[HSE] Mg5Pd6Sn (P2/m): near-Fermi-level density of states (DOS, window half-width ≈ 0.4 eV) = 0.317 states/eV per atom
[r2SCAN+SOC] Mg4Au2Sn (#166), neutral Mg-on-Au antisite (Mg_Au), periodic cell with 28 atoms: near-Fermi-level density of states (DOS, window half-width ≈ 0.4 eV) = 0.306 states/eV per atom
[HSE] Y9In3N2 (P-3m1), Pb substituting for In (site 2 of 2), 1 in 6: near-Fermi-level density of states (DOS, window half-width ≈ 0.4 eV) = 0.651 states/eV per atom
[HSE] CrRhNi6 (#187), Au substituting for Ni (Au_Ni) (site 1 of 2), 1/18 substitution (remark: doubtful: the cell isn't fully relaxed): near-Fermi-level density of states (DOS, window half-width ≈ 0.4 eV) = 0.294 states/eV per atom, near-E_F spin polarization = -6.64 %, net spin magnetization integrated over the cell = 31.9 Bohr magnetons, largest single-site spin moment (m_max) = 3.724 Bohr magnetons
[vdW-DF-cx] Nb3As2P (#44): near-Fermi-level density of states (DOS, window half-width ≈ 0.4 eV) = 0.297 states/eV per atom
[r²SCAN] Mo3Cr13 (#38), vanadium substituting for Cr (site 3 of 7), 1/26 substitution: near-Fermi-level density of states (DOS, window half-width ≈ 0.4 eV) = 0.691 states/eV per atom
[HISS] Y2Zr2N3 (P-1), neutral Zr-on-Y antisite, 35-atom cell: near-Fermi-level density of states (DOS, window half-width ≈ 0.4 eV) = 0.287 states/eV per atom
[GGA-PBEsol] Ba2AuN2 (#2), neutral missing N atom (v_N), periodic cell with 30 atoms: near-Fermi-level density of states (DOS, window half-width ≈ 0.4 eV) = 0.489 states/eV per atom
[HSE] CaMgSb (#139), Hf substituting for Ca (Hf_Ca), 1/18 substitution: near-Fermi-level density of states (DOS, window half-width ≈ 0.4 eV) = 0.176 states/eV per atom
[OFR2] Mg3YLu3Co2 (Pm): near-Fermi-level density of states (DOS, window half-width ≈ 0.4 eV) = 0.856 states/eV per atom
[PBEsol+SOC] MnAl11Au (#8): near-Fermi-level density of states (DOS, window half-width ≈ 0.4 eV) = 0.437 states/eV per atom
[r²SCAN] Sr2Au (#58), neutral Sr interstitial (Sr_i), periodic cell with 24 atoms: near-Fermi-level density of states (DOS, window half-width ≈ 0.4 eV) = 0.727 states/eV per atom